## non-crystalline In–Ga–Zn oxide with [In]:[Ga]:[Zn] = 2:1:2, O atom (bonded to 1 In and 3 Zn; 3.51 Å from the defect) at interstitial H (charge -1; as a hydroxyl; nearest metals Zn at 2.4 Å, Zn at 2.5 Å, In at 2.7 Å, In at 2.9 Å and In at 3.0 Å)
r2SCAN results
remark: such values missed their lab check; a learned potential made the glass; it may ionize in a larger cell; metals trap two of the electrons, and in HSE06 such forms are almost never as stable as charge +1; includes a lasting rearrangement of the glass
¹⁷O quadrupolar coupling constant C_Q: 2.82 MHz
electric-field-gradient (EFG) asymmetry η: 0.63

## gaseous COBr2, name: carbonyl bromide
G0W0@ωB97X-D3(BJ)//ωB97X-D3(BJ) results
ionization energy of occupied level 7, counted from the highest, degenerate levels grouped: 16.7 eV
ionization energy of occupied level 8, counted from the highest, degenerate levels grouped: 16.8 eV
ionization energy of occupied level 9, counted from the highest, degenerate levels grouped: 19.2 eV

## AlSb (110) surface, otherwise clean, reaction CH3* + H* → CH4(g) (recombinative desorption) at two bonded surface atoms (Al-CH3 and Sb-H), periodic surface cell, 1.61 nm²
transition-state theory on ωB97M-V//r2SCAN+rVV10 results
remark: r2SCAN+rVV10 missed its lab check on barriers
base-10 logarithm of the barrier-crossing rate constant in s⁻¹ at 400 °C: 1.5
base-10 logarithm of the barrier-crossing rate constant in s⁻¹ at 550 °C: 3.5
base-10 logarithm of the barrier-crossing rate constant in s⁻¹ at 700 °C: 5.0

## ordered Hf₀.₅Zr₀.₅O₂ (Pc, monoclinic), Mn(Hf) defect, polar orthorhombic phase, Hf and Zr in alternate (001) planes, charge +1, spin 2, about C1 symmetry, nucleus: O with 1 Mn at 1.90 Å, 1 Hf at 2.10 Å and 1 Zr at 2.26 Å, 1.9 Å from the atom with the most spin
HSE06 results
remark: a state with opposed spins is lower; the ground state is unsure
a_iso(¹⁷O): -6.06 MHz
anisotropic ¹⁷O hyperfine coupling constant b (A∥ = a + 2b): -8.46 MHz
¹⁷O nuclear quadrupole coupling e²Qq/h: -3.71 MHz
EFG asymmetry (Vxx − Vyy)/Vzz: 0.31
local spin population from Voronoi analysis: 0.154 electrons
atomic s spin population ρs (PAW sphere): 0.004 electrons

## non-crystalline In–Ga–Zn oxide with [In]:[Ga]:[Zn] = 2:3:1, Zn atom (bonded to 5 O; 2.84 Å from the defect) at an O vacancy holding two H (charge +2; as one H on metal and a hydroxyl; the missing O was bonded to 1 In, 2 Ga and 1 Zn; nearest metals Ga at 1.8 Å, Ga at 2.3 Å, In at 2.4 Å, Zn at 2.8 Å and Ga at 3.4 Å)
r2SCAN results
remark: such values missed their lab check; a learned potential made the glass
⁶⁷Zn quadrupole coupling C_Q (eQV_zz/h): 21.8 MHz
electric-field-gradient (EFG) asymmetry η: 0.89

## silicon-rich amorphous SiN:H containing 13 at.% hydrogen (modeled as Si₅₂N₅₆H₁₆), one H2 molecule, lowest-energy site in one cell, centered 2.09 Å from the nearest atom of the pristine glass, shortest H–H contact 2.10 Å
rev-vdW-DF2 on r2SCAN+rVV10 geometries results
remark: not checked against measurements; the glass is a bond-switching model
gas insertion energy E_ins (w.r.t. the free gas, negative for binding): 0.03 eV

## perovskite SrHfO3 with 1 Bi for Sr and 1 Na for Sr in 8 formula units, lowest arrangement found, stress-free, space group Pm, pseudocubic axes a ≤ b ≤ c, single domain at 0 K and fixed strain
LDA results
remark: the same calculation in r2SCAN+rVV10 missed its lab check; functionals give different space groups; the cell is polar, so this may be a frozen ferroelectric's response
orientationally averaged static dielectric constant: 44.5
total (electronic + ionic) dielectric constant along a: 36.4
εb(0): 41.0
εc(0): 56.1

## B at an Ta site in a-Cu₅₀Ta₅₀, mean across local environments, one per site
PBEsol on r2SCAN geometries results
remark: not checked against measurements; a learned potential made the glass; only 2 sites gave a value
substitutional defect formation energy (bulk B and bulk Ta reservoirs): 0.60 eV

## Cl adatom on N(CH₃)₂-precovered, Si-terminated Mo₃Si(110) (3.7 N(CH₃)₂ per nm²), cell cross-section 1.35 nm^2
RPBE//rev-vdW-DF2 results
remark: the same calculation in rev-vdW-DF2 missed its lab check on clean surfaces; the layer rearranges into a higher form than its reference, and a lower one may exist; the search may have missed a lower arrangement of the layer
chemisorption or physisorption energy (negative if bound): -2.46 eV
change in adsorption energy relative to the clean surface (positive = weaker binding): 0.42 eV

## lanthanum-doped wurtzite Zn₀.₆₇Mg₀.₃₃O (8.33% of the cation sites) with 4.17% compensating cation vacancies, σ = 0, Zn₂₆Mg₁₆La₄O₄₈ SQS (one configuration), homogeneous P reversal, wurtzite → h-BN-like → inverted wurtzite
r2SCAN results
remark: the same calculation in r2SCAN+rVV10 missed its lab check; includes an atom's hop to another site; real films switch at far lower fields
theoretical intrinsic coercivity from the steepest slope of the polarization-reversal path, forward: 14.2 MV/cm
ideal coercive field from the steepest point of the switching energy profile, backward: 16.9 MV/cm

## amorphous In-Ga-Zn oxide (In:Ga:Zn = 3:2:1), In atom (bonded to 5 O; to 6 O without the defect; 3.99 Å from the defect) at interstitial H (charge -1; as H on metal; nearest metals In at 1.8 Å, Zn at 2.1 Å, Ga at 2.7 Å, Zn at 3.1 Å and Ga at 3.5 Å)
r2SCAN results
remark: not checked against measurements; a learned potential made the glass; usually not the lowest form at this charge; without the cell's charged background, about 0.2 eV higher per unit of positive charge; with the core hole its sign may differ
initial-state chemical shift of the In 1s binding energy from its mean in the defect-free film: -0.13 eV
In 1s binding energy shift without final-state effects, relative to the same atom in the absence of the defect: -0.15 eV

## the reaction PtF3* → PtF2* + F* on Pt(111)
rev-vdW-DF2 results
remark: this method puts whole depositions too far uphill
surface reaction energy ΔE, each adsorbate in its own cell: 0.32 eV